Relaxed structures from a DFT study of one Si atom on free-standing monolayer h-BN with a six-atom hole (one ring) whose 6 rim atoms each carry one H

They can include metastable forms, forms that only their symmetry keeps from distorting, and reference structures, such as a clean host or a free molecule. Many lattices were held, and may come from another functional. Learned potentials proposed many of the starting structures, and made any amorphous part.

A sheet (33 B, 6 H, 33 N and 1 Si atoms), relaxed in r2SCAN+rVV10:
73
Lattice="14.9898 0 0 -7.4949 12.9816 0 0 0 14" pbc="T T F"
H 1.7 0.957 5.708
H 0.026 2.017 6.199
B 2.396 1.366 6.618
B 1.27 3.683 6.646
N 0.036 2.902 6.697
N 2.479 2.9 6.713
N 1.25 5.097 6.701
N 3.73 0.708 6.839
B -1.252 3.605 6.846
B 3.755 3.616 6.836
B -0.003 5.79 6.831
B 2.505 5.796 6.816
H 13.511 0.859 6.914
B 4.959 1.423 6.898
B 12.468 1.446 6.935
N 4.981 2.884 6.888
N 12.495 2.879 6.898
B 6.234 3.599 6.945
N -1.243 5.038 6.899
N 3.742 5.054 6.856
B 4.996 5.77 6.939
N -0.005 7.22 6.908
N 2.499 7.225 6.902
B 1.247 7.942 6.926
B -3.743 12.261 6.942
N 6.23 0.72 6.966
N 8.734 0.722 7
N 11.241 0.727 6.997
B 7.477 1.438 6.981
B 9.981 1.442 6.99
N 7.485 2.882 6.975
N 9.99 2.883 6.977
B 8.734 3.602 6.988
B 11.235 3.606 6.954
N 6.239 5.043 6.968
N 8.74 5.042 7.006
N 11.243 5.043 6.982
B -2.5 5.766 6.966
B 7.49 5.762 7.011
B 9.989 5.765 7.013
N -2.498 7.204 6.994
N 4.994 7.209 6.988
N 7.492 7.203 7.049
N 9.992 7.202 7.041
B -3.749 7.929 7.029
B -1.254 7.937 6.974
B 3.748 7.938 6.976
B 6.244 7.924 7.048
N -3.748 9.365 7.037
N -1.251 9.373 7.003
N 1.246 9.378 6.98
N 3.743 9.372 7.03
B -4.997 10.097 7.05
B -2.502 10.096 7.015
B -0.005 10.099 6.995
B 2.495 10.098 7.012
N -4.951 11.51 6.999
N -2.492 11.532 6.99
N -0.003 11.539 7.001
N 2.489 11.54 7.022
H -5.812 12.036 7.001
B -1.256 12.258 6.985
B 1.241 12.259 7.006
B 3.741 12.254 7.042
B 8.742 7.922 7.064
N 6.248 9.366 7.1
N 8.737 9.364 7.093
B 4.991 10.092 7.083
B 7.494 10.06 7.132
N 4.944 11.509 7.101
H 5.818 12.008 7.124
H 7.496 11.254 7.193
Si 1.393 2.091 8.292

A sheet (33 B, 6 H, 33 N and 1 Si atoms, net moment 2 μB), relaxed in r2SCAN+rVV10:
73
Lattice="14.9898 0 0 -7.4949 12.9816 0 0 0 14" pbc="T T F"
N 3.746 0.729 5.78
N 6.243 0.723 5.781
N 8.735 0.723 5.808
N 11.232 0.726 5.829
H 1.486 0.862 5.769
H 13.494 0.85 5.787
B 4.997 1.447 5.776
B 7.488 1.445 5.785
B 9.978 1.448 5.799
B 2.521 1.46 5.774
B 12.462 1.456 5.805
H -0.002 1.939 5.79
N -0.005 2.945 5.77
N 2.501 2.885 5.77
N 4.995 2.888 5.768
N 7.49 2.886 5.766
N 9.985 2.886 5.765
N 12.48 2.88 5.77
B -1.254 3.612 5.764
B 1.245 3.613 5.768
B 3.748 3.61 5.77
B 6.242 3.608 5.764
B 8.736 3.608 5.76
B 11.232 3.609 5.763
N 6.241 5.049 5.761
N 8.738 5.049 5.75
N 11.235 5.049 5.752
N -1.258 5.055 5.756
N 1.247 5.056 5.765
N 3.744 5.051 5.773
B -2.505 5.772 5.754
B -0.006 5.772 5.765
B 2.494 5.771 5.778
B 4.992 5.768 5.778
B 7.49 5.768 5.756
B 9.987 5.77 5.75
N -2.504 7.212 5.756
N -0.005 7.214 5.776
N 2.492 7.213 5.798
N 4.99 7.21 5.801
N 7.489 7.21 5.761
N 9.987 7.211 5.752
B -3.752 7.932 5.757
B -1.254 7.934 5.772
B 1.243 7.933 5.803
B 3.739 7.926 5.826
B 6.24 7.923 5.793
B 8.738 7.929 5.764
N -3.749 9.37 5.764
N -1.253 9.376 5.782
N 1.244 9.376 5.83
N 6.242 9.371 5.824
N 8.731 9.374 5.775
B -4.996 10.095 5.777
B -2.502 10.096 5.774
B -0.007 10.097 5.807
B 7.489 10.071 5.804
H 7.48 11.268 5.784
N -4.949 11.511 5.792
N -2.496 11.54 5.778
N -0.006 11.54 5.805
H -5.819 12.015 5.815
B -3.746 12.259 5.784
B -1.253 12.261 5.787
B 1.236 12.263 5.832
N 3.738 9.369 5.882
B 2.487 10.094 5.877
N 2.484 11.54 5.885
H 5.801 12.009 5.882
B 4.987 10.062 5.959
B 3.709 12.274 5.962
N 4.952 11.517 6.139
Si 5.087 11.6 8.25

A sheet (33 B, 6 H, 33 N and 1 Si atoms), relaxed in r2SCAN+rVV10:
73
Lattice="14.9898 0 0 -7.4949 12.9816 0 0 0 14" pbc="T T F"
H 13.415 0.916 5.956
H 0.049 2.107 6.041
H 7.539 11.215 6.35
B 12.441 1.462 6.373
N 11.232 0.723 6.534
N 4.952 11.506 6.488
H 5.824 12.014 6.458
B 3.743 12.249 6.548
N 12.5 2.872 6.648
N 6.266 9.36 6.592
B 7.52 10.045 6.564
B 5.006 10.089 6.567
B 9.987 1.433 6.718
N 0.051 2.848 6.744
N 3.77 5.051 6.744
N 5.013 7.206 6.718
B 3.762 7.93 6.713
B 6.262 7.921 6.7
N 3.756 9.366 6.656
B 2.505 10.088 6.715
N 2.494 11.531 6.675
N 8.743 0.712 6.802
N 2.536 2.9 6.819
N 10.002 2.874 6.787
B -1.242 3.578 6.773
B 1.309 3.622 6.766
B 3.783 3.613 6.797
B 6.262 3.598 6.848
B 8.753 3.595 6.844
B 11.248 3.595 6.794
N 1.271 5.047 6.801
N 6.262 5.041 6.797
B 2.524 5.772 6.774
B 5.019 5.768 6.754
B 7.51 5.759 6.816
N 2.513 7.208 6.772
N 7.511 7.199 6.776
B 1.261 7.925 6.831
B 8.76 7.915 6.826
N 1.257 9.365 6.82
N 8.756 9.356 6.769
B 1.249 12.249 6.787
N 6.242 0.715 6.936
B 7.493 1.432 6.87
N 5.014 2.881 6.876
N 7.506 2.875 6.862
N -1.228 5.011 6.907
N 8.758 5.036 6.864
N 11.258 5.03 6.906
B -2.483 5.747 6.931
B 0.016 5.757 6.873
B 10.006 5.755 6.901
N 0.012 7.195 6.897
N 10.008 7.194 6.915
B -1.238 7.921 6.948
B -4.986 10.086 6.915
B 0.007 10.087 6.897
N 0.004 11.529 6.893
H -5.82 12.016 6.918
H 0.095 0.194 7.023
B 4.987 1.437 6.968
N -2.482 7.189 6.965
B -3.733 7.917 6.954
N -3.735 9.357 6.976
N -1.24 9.363 6.965
B -2.492 10.09 7.001
N -4.951 11.504 7.008
N -2.492 11.535 7.037
B -1.247 12.252 6.966
N 3.726 0.735 7.104
B -3.749 12.262 7.072
B 2.482 1.488 7.182
Si 0.651 1.163 8.044

A sheet (33 B, 6 H, 33 N and 1 Si atoms), relaxed in r2SCAN+rVV10:
73
Lattice="14.9898 0 0 -7.4949 12.9816 0 0 0 14" pbc="T T F"
H 0.063 2.205 6.049
H 13.376 0.904 6.159
B 12.435 1.466 6.617
H 0.255 0.231 6.726
N 0.058 2.868 6.826
N 12.5 2.89 6.835
N 11.236 0.733 6.869
B -1.241 3.595 6.916
B 1.317 3.642 6.928
B 9.992 1.446 7.024
N 2.542 2.917 7.012
B 3.79 3.63 7.042
B 11.252 3.61 7.026
N 1.277 5.065 7.006
N 3.778 5.069 7.027
B 2.532 5.789 7.045
N 4.97 11.528 7.033
H 5.841 12.04 7.044
B 3.755 12.264 6.972
N 8.747 0.726 7.118
N 5.019 2.896 7.132
N 7.511 2.889 7.149
N 10.007 2.889 7.055
B 6.267 3.613 7.136
B 8.759 3.609 7.13
N -1.222 5.025 7.087
N 6.268 5.055 7.125
B 0.021 5.772 7.083
B 5.025 5.785 7.09
N 2.52 7.224 7.097
N 5.019 7.222 7.121
B 1.267 7.94 7.138
B 3.77 7.947 7.116
N 3.764 9.384 7.123
B 2.513 10.104 7.115
B 5.016 10.11 7.14
N 2.503 11.545 7.065
B 1.256 12.263 7.124
N 6.245 0.729 7.212
B 7.497 1.446 7.16
B 4.991 1.452 7.213
N 8.765 5.049 7.174
N 11.265 5.043 7.151
B -2.476 5.76 7.165
B 7.516 5.772 7.176
B 10.014 5.767 7.204
N -2.474 7.2 7.245
N 0.018 7.209 7.154
N 7.515 7.212 7.224
B -1.231 7.934 7.226
B 6.267 7.936 7.193
N 1.263 9.379 7.158
N 6.267 9.376 7.243
B 0.013 10.101 7.211
N 0.009 11.544 7.206
H -5.814 11.999 7.204
N 3.727 0.749 7.315
B 2.478 1.497 7.332
N 10.017 7.204 7.272
B -3.724 7.927 7.299
B 8.766 7.925 7.285
N -1.234 9.375 7.264
B -2.484 10.102 7.323
N -4.939 11.511 7.337
N -2.486 11.548 7.334
B -3.743 12.276 7.343
B -1.242 12.266 7.257
N -3.725 9.365 7.357
N 8.758 9.363 7.36
B -4.977 10.091 7.365
B 7.51 10.059 7.401
H 7.5 11.231 7.589
Si 0.573 1.074 7.951

A sheet (33 B, 6 H, 33 N and 1 Si atoms), relaxed in r2SCAN+rVV10:
73
Lattice="14.9898 0 0 -7.4949 12.9816 0 0 0 14" pbc="T T F"
H 0.075 2.732 5.691
H 13.327 0.887 6.29
N 0.074 2.866 6.709
B 12.408 1.454 6.782
Si 0.616 0.806 6.917
N 12.496 2.88 6.998
B -1.242 3.582 6.991
N 11.228 0.722 7.106
B 1.33 3.629 7.053
N 2.544 2.905 7.221
B 11.253 3.6 7.25
N -1.219 5.008 7.21
N 1.286 5.05 7.19
B 0.027 5.758 7.24
H 5.853 12.024 7.207
B 3.759 12.252 7.219
B 9.99 1.436 7.293
N 10.009 2.88 7.328
B 2.537 5.777 7.314
N 0.022 7.193 7.347
N 2.508 11.534 7.337
N 4.977 11.518 7.271
N 8.748 0.715 7.407
B 2.477 1.45 7.367
B 3.789 3.618 7.351
B 8.762 3.599 7.438
N 11.268 5.033 7.376
N 3.781 5.058 7.357
B -2.472 5.747 7.35
B 5.029 5.776 7.437
N 2.525 7.212 7.374
B -1.228 7.92 7.432
B 1.272 7.927 7.375
B 3.775 7.938 7.428
N 1.267 9.366 7.405
N 3.771 9.375 7.425
B 0.016 10.088 7.449
B 2.518 10.093 7.387
B 5.024 10.105 7.439
B 1.259 12.252 7.395
N 6.248 0.717 7.518
B 4.992 1.438 7.512
B 7.499 1.435 7.47
N 5.018 2.884 7.452
N 7.514 2.879 7.475
B 6.268 3.602 7.473
N 6.272 5.046 7.478
N 8.769 5.04 7.493
B 7.52 5.764 7.524
B 10.018 5.758 7.49
N -2.47 7.186 7.453
N 5.025 7.214 7.463
B 6.273 7.932 7.55
N -1.23 9.361 7.493
N 0.012 11.531 7.458
B -1.239 12.253 7.521
N 3.728 0.731 7.563
N 7.52 7.204 7.59
N 10.021 7.194 7.586
B -3.719 7.915 7.57
N 6.274 9.374 7.598
B -2.48 10.088 7.591
N -2.482 11.533 7.6
B 8.771 7.918 7.661
N -3.72 9.353 7.66
B -3.735 12.263 7.707
N 8.765 9.353 7.81
B -4.965 10.078 7.822
B 7.512 10.053 7.828
N -4.909 11.496 7.945
H 7.488 11.221 8.058
H -5.775 11.981 8.129
H 0.018 0.669 8.309

A sheet (33 B, 6 H, 33 N and 1 Si atoms), relaxed in r2SCAN+rVV10:
73
Lattice="14.9898 0 0 -7.4949 12.9816 0 0 0 14" pbc="T T F"
H -0.102 2.707 5.617
N 0.035 2.851 6.626
H -5.827 11.942 6.639
N 2.539 2.914 6.708
N 3.723 0.725 6.767
B 4.989 1.433 6.81
B 2.468 1.457 6.755
N 5.018 2.881 6.814
B 1.318 3.636 6.755
B 3.789 3.621 6.794
N -4.94 11.477 6.801
B -3.75 12.251 6.819
N 6.244 0.713 6.877
Si 0.511 0.878 6.869
B 7.498 1.429 6.929
N 7.511 2.873 6.919
B 6.267 3.597 6.885
N 6.268 5.04 6.935
N 1.278 5.051 6.899
N 3.778 5.058 6.887
B 2.534 5.778 6.943
N -2.491 11.53 6.91
B -1.245 12.25 6.93
N 8.748 0.71 7.011
N 10.008 2.873 7.042
B -1.25 3.578 6.997
B 8.76 3.592 6.973
N -1.223 5.014 6.999
N 8.764 5.034 6.971
N 11.265 5.028 7.004
B -2.479 5.749 7.023
B 0.021 5.76 6.966
B 5.027 5.773 6.957
B 7.516 5.757 6.984
B 10.012 5.752 6.991
N -2.474 7.187 7.026
N 0.019 7.195 7.012
N 2.521 7.21 7.038
N 10.016 7.189 7.004
B -3.726 7.912 7.019
B -1.232 7.921 7.02
B 1.269 7.927 7.045
B 8.766 7.911 7.049
N -3.724 9.349 7.005
N -1.234 9.361 7.008
B -4.977 10.07 6.979
B -2.486 10.086 6.971
B 0.013 10.087 7.034
N 0.006 11.528 7.01
B 9.995 1.428 7.093
B 11.255 3.591 7.063
N 5.02 7.208 7.056
N 7.515 7.196 7.053
B 3.772 7.933 7.099
B 6.269 7.924 7.114
N 8.763 9.348 7.107
N 1.263 9.365 7.081
B 1.256 12.248 7.069
N 12.514 2.866 7.171
N 3.765 9.367 7.194
B 2.514 10.089 7.155
N 2.5 11.53 7.181
N 11.235 0.721 7.284
N 6.273 9.358 7.252
B 7.529 10.041 7.33
B 5.018 10.095 7.271
N 4.967 11.513 7.327
H 5.839 12.03 7.296
B 3.753 12.25 7.283
B 12.437 1.461 7.525
H 7.557 11.198 7.604
H 13.327 0.966 8.125
H 0.535 0.873 8.383

A sheet (33 B, 6 H, 33 N and 1 Si atoms), relaxed in r2SCAN+rVV10:
73
Lattice="14.9898 0 0 -7.4949 12.9816 0 0 0 14" pbc="T T F"
Si 0.569 1.072 6.05
H 7.501 11.233 6.417
N -3.725 9.365 6.637
N 8.759 9.363 6.633
B -4.976 10.091 6.629
B 7.511 10.059 6.593
B -3.743 12.276 6.646
N 3.726 0.748 6.672
B 2.477 1.496 6.658
N -2.474 7.199 6.748
N 10.017 7.204 6.719
B -3.724 7.926 6.694
B 8.766 7.924 6.704
N -1.234 9.375 6.724
N 6.267 9.376 6.743
B -2.484 10.102 6.667
N -4.939 11.51 6.657
N -2.486 11.548 6.653
B -1.242 12.266 6.724
N 6.245 0.729 6.765
B 7.498 1.446 6.812
B 4.99 1.451 6.767
N 5.019 2.895 6.846
N 7.511 2.889 6.823
B 6.267 3.612 6.838
B 8.759 3.609 6.844
N 8.765 5.049 6.804
N 11.265 5.043 6.836
N 6.268 5.055 6.85
B -2.476 5.76 6.827
B 7.516 5.772 6.801
B 10.014 5.767 6.781
N 0.018 7.208 6.835
N 7.515 7.211 6.758
B -1.231 7.933 6.765
B 1.267 7.939 6.845
B 6.267 7.935 6.788
N 1.263 9.379 6.821
B 0.013 10.101 6.771
B 5.015 10.11 6.841
N 0.009 11.543 6.772
H -5.813 11.998 6.789
B 1.256 12.263 6.85
N 8.748 0.726 6.853
B 9.992 1.446 6.949
N 10.007 2.889 6.92
B 3.79 3.629 6.939
N -1.222 5.024 6.906
B 0.021 5.771 6.908
B 2.532 5.789 6.938
B 5.026 5.784 6.886
N 2.52 7.224 6.883
N 5.019 7.221 6.856
B 3.77 7.946 6.862
N 3.764 9.383 6.855
B 2.513 10.104 6.862
N 2.503 11.545 6.909
N 4.969 11.527 6.949
H 5.841 12.039 6.943
N 2.542 2.917 6.975
B 11.252 3.609 6.956
N 1.278 5.064 6.982
N 3.778 5.069 6.952
B 3.755 12.263 7.005
N 11.236 0.732 7.108
B -1.242 3.595 7.075
B 1.318 3.641 7.062
N 0.058 2.867 7.168
N 12.499 2.889 7.15
H 0.256 0.232 7.28
B 12.433 1.465 7.367
H 13.371 0.902 7.83
H 0.063 2.209 7.95

A sheet (33 B, 6 H, 33 N and 1 Si atoms), relaxed in r2SCAN+rVV10:
73
Lattice="14.9898 0 0 -7.4949 12.9816 0 0 0 14" pbc="T T F"
H 0.018 2.201 5.392
H 13.385 0.886 5.451
B 12.442 1.436 5.936
N 11.236 0.705 6.169
N 0.047 2.832 6.192
N 12.498 2.858 6.183
B 3.745 12.234 6.24
B 9.99 1.416 6.332
N 2.538 2.878 6.281
B -1.251 3.569 6.284
B 1.311 3.607 6.262
B 3.783 3.595 6.316
N 1.27 5.03 6.337
N 3.77 5.036 6.3
B 2.525 5.757 6.338
N 3.756 9.353 6.338
B 5.008 10.081 6.32
H 7.528 11.225 6.253
N 2.492 11.516 6.326
N 4.959 11.499 6.272
H 5.826 12.016 6.329
N 8.742 0.697 6.417
N 5.012 2.864 6.43
N 10.001 2.859 6.377
B 6.26 3.582 6.431
B 8.753 3.579 6.442
B 11.247 3.578 6.362
N -1.23 4.997 6.448
N 6.261 5.025 6.402
B 0.014 5.741 6.423
B 7.509 5.744 6.45
B 5.018 5.754 6.359
N 2.511 7.193 6.374
N 5.011 7.192 6.372
B 1.26 7.909 6.429
B 3.762 7.916 6.359
B 6.261 7.909 6.405
N 1.254 9.349 6.438
N 6.264 9.35 6.365
B 7.515 10.042 6.382
B 2.504 10.074 6.366
B 1.247 12.234 6.41
N 6.236 0.701 6.535
B 4.98 1.424 6.548
B 7.49 1.416 6.47
N 7.504 2.86 6.456
N 8.757 5.02 6.477
N 11.258 5.013 6.486
B -2.485 5.732 6.505
B 10.006 5.739 6.516
N 0.01 7.179 6.473
N 7.508 7.184 6.46
B -1.239 7.906 6.541
B 8.758 7.9 6.527
N 8.752 9.341 6.534
B 0.004 10.072 6.507
N -0.001 11.515 6.502
N -2.483 7.173 6.562
N 10.007 7.177 6.566
B -3.734 7.901 6.591
N -3.735 9.34 6.638
N -1.243 9.348 6.572
B -4.986 10.068 6.648
B -2.494 10.076 6.633
B -1.252 12.238 6.574
N 3.711 0.728 6.702
B 2.47 1.492 6.721
N -2.498 11.523 6.662
B -3.756 12.25 6.732
N -4.95 11.483 6.762
H -5.831 11.983 6.78
Si 0.526 1.164 7.448
H 0.87 2.093 8.608
